Ge diffusion along the (10-11)[1-210] symmetric tilt grain boundary in hcp Ru by RPBE (remark: the same calculation in r2SCAN missed its lab check) => segregation energy from its most stable site in bulk Ru (negative if bound) -0.64 eV
interfacial diffusion of Nb at the Ru(0001)/TiN(111) coincidence interface with Ti-terminated TiN, commensurate 16:13 interface supercell, rotated 13.9°, TiN strained 0.3%/0.3% by RPBE (remark: the same calculation in r2SCAN missed its lab check; an idealized interface) => segregation energy from its most stable site in bulk Ru (negative if bound) -0.17 eV
Ti diffusion along the coincidence interface of Ru(0001) with Al-terminated α-Al2O3(0001), matched at 3:1 surface cells, rotated by 30°, Al2O3 strained by -1.6% and -1.6% by r2SCAN (remark: this method missed its lab check; an idealized interface; the cell's two interfaces act on each other across the thin layer) => segregation energy from its most stable site in bulk Ru (negative if bound) -1.36 eV
Ta diffusion along the coincidence interface of Ru(0001) with Ta-terminated WC-type TaN(0001), matched at 16:13 surface cells, rotated by 13.9°, TaN strained by 2.2% and 2.2% by RPBE (remark: the same calculation in r2SCAN missed its lab check; an idealized interface; metastable, as the host can rebuild around the defect) => segregation energy from its most stable site in bulk Ru (negative if bound) -0.20 eV
H diffusion along the coincidence interface of Ru(0001) with O-terminated α-quartz SiO2(0001), matched at 13:4 surface cells, rotated by 13.9°, SiO2 strained by -0.9% and -0.9% by RPBE (remark: the same calculation in r2SCAN missed its lab check; an idealized interface; metastable, as the host can rebuild around the defect; some host atoms leave their sites in the lowest form; includes a shift of the silica, which depends on the coverage) => segregation energy from its most stable site in bulk Ru (negative if bound) -1.21 eV